DFT results

| formula | symmetry | system | functional | result |
|---|---|---|---|---|
| Al2PAs | Pmn21 | -2.4% uniaxial strain along [010] | hybrid DFT (HSE06) | calculated lowest direct bandgap 2.178 eV; hole effective mass mh* harmonically averaged over directions 0.398 mₑ |
| Hf2GeSiO8 | P2/m | on the lattice of Hf2SnSiO8 | hybrid DFT (HSE06) | calculated lowest direct bandgap 3.149 eV |
| CuH6IrLi2 | P-3m1, trigonal | - | DSH | calculated lowest direct bandgap 4.432 eV |
| Ba2O6PdZr | Fm-3m, cubic | - | CAM-B3LYP | calculated lowest direct bandgap 5.967 eV |